Simulation summary

Within HSE, an O dangling bond (backed by one Si) near the interface of SiO2 on Si0.75Ge0.25(110) strained to Si (5.8 Å into the a-SiO2 from interface 1) (remark: one site in one model; one charge is only metastable; this method missed its lab check) is found to have an ε(0/-1) − E_VBM, Si0.75Ge0.25 of -0.70 eV.